DFT results

amorphous InGaZnO4 slab bearing 6.9 OH per square nanometer of surface, band of the symmetric C-H stretch of CH2 bonded to C and Zn (one mode per cell) at the reacting site before the step O-H* + O-ZnEt* → (O)2Zn* + C2H6 (earlier: ZnEt2 binds at O-H and loses Et as C2H6), supercell cross-section 1.2 nm² by r2SCAN+rVV10 (remark: one small patch, and a learned potential made the glass) → average length of the stretching bonds 1.095 Å, Cartesian harmonic force constant k coupling the two atoms along their bond 29.5 eV/Å²
α-cristobalite SiO2(101) surface with 4.9 single silanol groups per nm², band of the symmetric C-H stretch of CH3 bonded to Hf (one mode per cell) at the reacting site after the step O-H* + HfCp2Me2 → O-Hf(C5H5)2Me* + CH4, supercell cross-section 1.6 nm² by rev-vdW-DF2 (remark: the product may have lower forms) → average length of the stretching bonds 1.106 Å